corundum (aluminum(III) oxide), native oxygen interstitial, charge +1, C1 symmetry, local vibrational mode: the only one, mainly a stretch of O-O
functional: r2SCAN meta-GGA
remark: its lab check passed, but had no case like this
harmonic wavenumber: 1106 cm⁻¹
¹⁸O-labelled mode wavenumber in the harmonic approximation (label replacing the ¹⁶O of the defect): 1076 cm⁻¹
ω_harm (¹⁶O → ¹⁸O at an O 1.36 Å from the defect O): 1077 cm⁻¹